Computed values

Task: estimate the HSE06 on r2SCAN geometries result for shear displacement of 1/2[1-10] across the (110) slip plane in cubic CdS (space group F-43m) (remark: not checked against measurements).
Answer: unstable SFE with out-of-plane relaxation only 722 mJ/m²

Task: estimate the r²SCAN result for shear displacement of 1/2[1-10] across the (111) slip plane in cubic ScN (space group Fm-3m) (remark: not checked against measurements).
Answer: unstable SFE with out-of-plane relaxation only 2778 mJ/m², fraction of the full slip at which the generalized stacking fault energy peaks, relaxed only along the normal 0.5 and peak restoring shear stress from the GSFE curve, normal-only relaxation 27.16 GPa

Task: estimate the HSE06 on r2SCAN geometries result for shear displacement of 1/2[1-10] across the (110) slip plane in cubic ZnS (space group F-43m) (remark: not checked against measurements).
Answer: unstable stacking-fault energy, also relaxed sideways 935 mJ/m²

Q: What does r²SCAN give for slip on (110) with slip vector [001] in tetragonal TiO2 (space group P42/mnm) (slip between atomic layers separated by 0.71 Å) (remark: not checked against measurements)?
A: The unstable SFE with out-of-plane relaxation only is 1334 mJ/m², the fraction of the full slip at which the generalized stacking fault energy peaks, relaxed only along the normal is 0.5 and the peak restoring shear stress from the GSFE curve, normal-only relaxation is 18.78 GPa.